DFT results

Q: What does r2SCAN+rVV10 give for the band of the symmetric C-H stretch of CH2 bonded to C and Si (one mode per cell) at the reacting site after the step N-H* + Si(nPr)Cl3 → N-Si(nPr)Cl2* + HCl on β-Si₃N₄(0001) with NH₂ and NH coverages of 6.0 and 6.0 nm⁻² (simulation cell of 1.5 nm²) (remark: not checked against measurements; the product may have lower forms)?
A: The infrared band strength per cell for out-of-plane polarisation is 0.1 km/mol.

Q: What does r2SCAN+rVV10 give for the band of the antisymmetric C-H stretch of CH2 bonded to two C (mixed with the antisymmetric C-H stretch of CH2 bonded to C and Si; one mode per cell) at the reacting site after the step O-H* + Si(nPr)(OMe)3 → O-Si(nPr)(OMe)2* + MeOH on amorphous SiO₂ with a surface OH density of 4.1 nm⁻² (simulation cell of 1.5 nm²) (remark: not checked against measurements; one small patch, and a learned potential made the glass; the product may have lower forms)?
A: The infrared band strength per cell for out-of-plane polarisation is 5.0 km/mol.

Q: What does rev-vdW-DF2 give for the band of the antisymmetric deformation of CH3 bonded to O (mixed with the antisymmetric deformation of CH3 bonded to C; 2 modes per cell) at the reacting site after the step O-H* + Hf(MeCp)2Me(OMe) → O-Hf(MeCp)2(OMe)* + CH4 on hydroxylated α-Al₂O₃(0001) (15.3 bridging OH/nm²) (simulation cell of 1.4 nm²) (remark: not checked against measurements; the product may have lower forms)?
A: The infrared band strength per cell for out-of-plane polarisation is 3.2 km/mol.

Task: estimate the PBEsol result for the band of the Ge-Si stretch of SiH2 bonded to Ge and Si (mixed with the rock of SiH2 bonded to Ge and Si; rock of SiH3 bonded to Si; 2 modes per cell) at the reacting site after the step Si2H6(g) → Si2H5* + H* (at neighbouring atoms of two dimers in one row (bare Si and bare Ge)) on clean, 2×1-reconstructed (001) face of silicon (simulation cell of 2.4 nm²) (remark: not checked against measurements; the product may have lower forms).
Answer: infrared band strength per cell for out-of-plane polarisation 1.3 km/mol

Q: What does PBEsol give for the band of the antisymmetric stretch of H bonded to two Ga (mixed with the symmetric stretch of H bonded to two Ga; one mode per cell) at the reacting site after the step H2(g) → H* + H* (at an adatom and the nearest rest atom (bare Ga and bare Ga)) on clean GaN(0001)-2×2 with Ga adatoms (simulation cell of 1.0 nm²) (remark: not checked against measurements; the product may have lower forms; rough, from few k-points)?
A: The integrated IR absorption intensity per cell, summed over both in-plane polarisations is 590 km/mol.

Task: estimate the rev-vdW-DF2 result for the band of the rock of CH2 bonded to C and N (mixed with the rock of CH3 bonded to C; the lower in wavenumber of 2 such; 2 modes per cell) at the reacting site after the step Ge-H* + Hf(NEtMe)4 → Ge-Hf(NEtMe)3* + HNEtMe on Ge(100)-(2×1), with one H on each dimer atom (1.3 nm² cell) (remark: not checked against measurements; the product may have lower forms).
Answer: infrared band strength per cell for out-of-plane polarisation 0.3 km/mol

Task: estimate the r2SCAN+rVV10 result for the band of the bend of OH bonded to Hf (one mode per cell) at the reacting site before the step OH* + EtSH → SEt* + H2O on (-111) facet of monoclinic HfO₂ hydroxylated to 2.3 terminal and 2.3 bridging OH sites per nm² (simulation cell of 1.3 nm²) (remark: not checked against measurements).
Answer: infrared band strength per cell for out-of-plane polarisation 26 km/mol

Task: estimate the rev-vdW-DF2 result for the band of the antisymmetric Ge-H stretch of GeH3 bonded to Si (one mode per cell) at the reacting site after the step GeH4(g) → GeH3* + H* (at the two atoms of one dimer (bare Si and bare Si)) on clean Si0.75Ge0.25(001)-2×1 (2.4 nm² cell) (remark: not checked against measurements; the product may have lower forms).
Answer: infrared band strength per cell for out-of-plane polarisation 0.1 km/mol